monoclinic zirconium(IV) oxide (space group P2_1/c), In-for-Zr substitution, charge +1, spin 1, about C1 symmetry, nucleus: Zr with 7 O at 2.08 to 2.21 Å, 3.75 Å from the atom with the most spin
functional: hybrid DFT (HSE06)
remark: a lower, rearranged state exists
quadrupolar coupling constant of ⁹¹Zr: -34.8 MHz
quadrupolar asymmetry parameter η_Q: 0.56
net spin within the atom's Voronoi cell: -0.020 electrons
site-projected net spin of s character (PAW sphere): -0.003 electrons
integrated p spin density inside the atomic PAW sphere: -0.001 electrons
d-orbital spin population in the atom's PAW sphere: -0.015 electrons